First-principles data

beta-silicon nitride (P6₃/m, No. 176), titanium at an interstitial site, charge 0, spin 1, about Ci symmetry, nucleus: N with 3 Si at 1.73 Å, 3.31 Å from the atom with the most spin, mean of 2 alike; r²SCAN on HSE06 geometries (remark: this charge is never the stable one); quadrupolar coupling constant CQ for nitrogen-14: -2.25 MHz; Voronoi spin population of the atom: 0.029 electrons
wurtzite AlN (P63mc), interstitial C, charge +1, spin 1/2, about Cs symmetry, nucleus: N with 4 Al at 1.85 to 1.91 Å, 3.68 Å from the atom with the most spin, mean of 2 alike; r²SCAN on HSE06 geometries; quadrupolar coupling constant CQ for nitrogen-14: -0.39 MHz; Voronoi spin population of the atom: 0.014 electrons
α-gallium nitride, complex of a vacancy on the gallium sublattice and fluorine at an interstitial site, charge -1, spin 1/2, about C1 symmetry, nucleus: N with 4 Ga at 1.94 to 1.96 Å, 2.92 Å from the atom with the most spin; r²SCAN on HSE06 geometries; quadrupolar coupling constant CQ for nitrogen-14: -0.12 MHz; Voronoi spin population of the atom: 0.039 electrons
sinoite (disilicon dinitride oxide), complex of an oxygen antisite on the nitrogen site and a vacancy on the silicon sublattice, charge 0, spin 1/2, about C1 symmetry, nucleus: N with 1 N at 1.39 Å and 2 Si at 1.79 to 1.89 Å, 1.39 Å from the atom with the most spin; r²SCAN on HSE06 geometries; quadrupolar coupling constant CQ for nitrogen-14: 4.51 MHz; Voronoi spin population of the atom: 0.324 electrons
hexagonal boron nitride, complex of a vacancy on the boron sublattice and a vacancy on the nitrogen sublattice, at the measured lattice, charge -1, spin 1/2, about C2v symmetry, nucleus: N with 2 B at 1.39 to 1.40 Å, with the most spin, mean of 2 alike; PBEsol on HSE06 geometries (remark: the sign means little, as η is near 1); quadrupolar coupling constant CQ for nitrogen-14: -0.95 MHz